First-principles data

Calculations on (2,4-dimethylpentadienyl)(ethylcyclopentadienyl)ruthenium adsorbed on a full inhibitor layer of acetylacetone (enol) (bound by Hacac → C5H7O2* + ½ H2; 2.5 per nm²), less one molecule per cell, on bare Ru(0001) (1.57 nm² cell) with r²SCAN+rVV10 (remark: not checked against measurements) yield a molecular adsorption energy (negative if bound) of -1.09 eV. Calculations on tetrakis(dimethylamido)hafnium adsorbed on a full inhibitor layer of acetic acid (bound by AcOH → C2H3O2* + ½ H2; 6.7 per nm²), less one molecule per cell, on Cu (111), bare (slab cell with a surface area of 1.48 nm²) with rev-vdW-DF2//r²SCAN+rVV10 (remark: not checked against measurements) yield a molecular adsorption energy (negative if bound) of -0.59 eV. Calculations on butyl(dimethylamino)dimethylsilane adsorbed on bare W(110) (1.13 nm² cell) with r²SCAN+rVV10 (remark: crowded by its periodic images) yield a molecular adsorption energy (negative if bound) of -1.73 eV. With optB88-vdW//r²SCAN+rVV10, we obtain for MoCl5 adsorbed on a full inhibitor layer of CF3C2H4SH (bound by CF3C2H4SH + NH2* → C3H4SF3* + NH3; 3.4 per nm²) on a-Si3N4 with an areal density of 4.3 per nm² for NH2 and 4.3 per nm² for NH (slab cell with a surface area of 1.16 nm²) (remark: not checked against measurements; one patch of a glass that a learned potential made; the slab has a lower form) a molecular adsorption energy (negative if bound) of -0.79 eV. With HSE06-D3(BJ)//r²SCAN+rVV10, we obtain for (cyclopentadienyl)trimethoxohafnium adsorbed on a full inhibitor layer of bis(dimethylamino)dimethylsilane (bound by SiMe2(NMe2)2 + H* → SiC4H12N* + C2H7N; 2.1 per nm²), less one molecule per cell, on a-SiO2 (4.1 OH/nm²) (slab cell with a surface area of 1.45 nm²) (remark: not checked against measurements; one patch of a glass that a learned potential made; the reference layer relaxed to a lower form; the slab has a lower form) a molecular adsorption energy (negative if bound) of -0.95 eV. With r²SCAN+rVV10, we obtain for HfCl4 adsorbed on a full inhibitor layer of pyridine (bound by pyridine → C5H4N* + ½ H2; 4.5 per nm²) on pristine TiN(100) (slab cell with a surface area of 1.78 nm²) (remark: not checked against measurements) a molecular adsorption energy (negative if bound) of -0.40 eV. Calculations on H2 adsorbed on a full inhibitor layer of butanal (bound by butanal + H* → C4H9O*; 3.0 per nm²) on hydroxylated monoclinic ZrO2(-111), with 4.5 bridging OH per nm² (1.33 nm² cell) with rev-vdW-DF2//r²SCAN+rVV10 (remark: r2SCAN+rVV10 missed its lab check on layers' densities and losses; the reference surface relaxed to a lower form) yield a molecular adsorption energy (negative if bound) of -0.10 eV. Calculations on PCl3 adsorbed on amorphous Si2N2O with surface coverages of 1.7 nm⁻² for NH2, 3.4 nm⁻² for OH and 3.4 nm⁻² for NH (slab cell with a surface area of 1.18 nm²) with optB88-vdW//r²SCAN+rVV10 (remark: not checked against measurements; one patch of a glass that a learned potential made; the slab has a lower form) yield a molecular adsorption energy (negative if bound) of -0.67 eV. With HSE06-D3(BJ)//r²SCAN+rVV10, we obtain for HfI4 adsorbed on a full inhibitor layer of bis(dimethylamino)dimethylsilane (bound by SiMe2(NMe2)2 + H* → SiC4H12N* + C2H7N; 1.7 per nm²), less one molecule per cell, on a-HfO2 (6.7 OH/nm²) (slab cell with a surface area of 1.19 nm²) (remark: not checked against measurements; one patch of a glass that a learned potential made) a molecular adsorption energy (negative if bound) of -1.91 eV. With HSE06-D3(BJ)//r²SCAN+rVV10, we obtain for MoCl5 adsorbed on a full inhibitor layer of ethanethiol (bound by EtSH + OH* → C2H5S* + H2O; 4.5 per nm²) on a-Al2O3 (7.2 OH/nm²) (slab cell with a surface area of 1.11 nm²) (remark: not checked against measurements; one patch of a glass that a learned potential made; the slab has a lower form) a molecular adsorption energy (negative if bound) of -1.31 eV. With r²SCAN+rVV10, we obtain for HfCl4 adsorbed on a full inhibitor layer of aniline (bound by aniline + OH* → C6H6N* + H2O; 2.7 per nm²) on Mo native oxide, modeled as a-MoO3 with 4.1 OH/nm² (slab cell with a surface area of 1.46 nm²) (remark: not checked against measurements; one patch of a glass that a learned potential made) a molecular adsorption energy (negative if bound) of -1.19 eV. With optB88-vdW//r²SCAN+rVV10, we obtain for tetraisopropoxohafnium adsorbed on clean C54-TiSi2(001) surface (slab cell with a surface area of 1.57 nm²) (remark: not checked against measurements; includes a rearrangement of the surface; the slab has a lower form) a molecular adsorption energy (negative if bound) of -4.07 eV. Calculations on MoO2Cl2 adsorbed on a full inhibitor layer of trimethoxy(propyl)silane (bound by Si(nPr)(OMe)3 + H* → SiC5H13O2* + CH4O; 2.0 per nm²), less one molecule per cell, on amorphous TiO2 with 4.1 OH per nm² (1.46 nm² cell) with HSE06-D3(BJ)//r²SCAN+rVV10 (remark: not checked against measurements; one patch of a glass that a learned potential made) yield a molecular adsorption energy (negative if bound) of -1.47 eV. With r²SCAN+rVV10, we obtain for HfCl4 adsorbed on a full inhibitor layer of 3-hexyne (bound by hexyne → C6H9* + ½ H2; 3.0 per nm²), less one molecule per cell, on Pt (111), bare (slab cell with a surface area of 1.67 nm²) (remark: not checked against measurements) a molecular adsorption energy (negative if bound) of -1.52 eV.